Simulation summary

[transition-state theory on rev-vdW-DF2//r2SCAN+rVV10 (no better than guessing on published processes)] bare W(110) surface relative to amorphous SiO2 with 4.1 OH nm⁻², initial uptake of HfCl4 after the inhibitor dichlorodimethylsilane (100 Pa; a full layer wherever it stays), precursor partial pressure 10 Pa (remark: this method missed its lab check on sticking probabilities; first steps on ideal surfaces, not a film's selectivity; one patch of a glass that a learned potential made; the limits are for a further step that takes 1 s or no time; the slab has a lower form; this approach missed its lab check on selectivity; uptake on W(110) is rough): minimum log10 ratio of the uptake rate on W(110) to that on SiO2 at 150 °C = -10.7, minimum log10 ratio of the uptake rate on W(110) to that on SiO2 at 250 °C = -11.7, minimum log10 ratio of the uptake rate on W(110) to that on SiO2 at 350 °C = -12.0, log10(uptake rate on W(110) / uptake rate on SiO2) at 150 °C, upper limit = 0.0, log10(uptake rate on W(110) / uptake rate on SiO2) at 250 °C, upper limit = 0.3, log10(uptake rate on W(110) / uptake rate on SiO2) at 350 °C, upper limit = 0.4